Calculated properties

1. tantalum niobium germanide TaNb2Ge6 [C222]: r²SCAN enthalpy of formation -0.29 eV per atom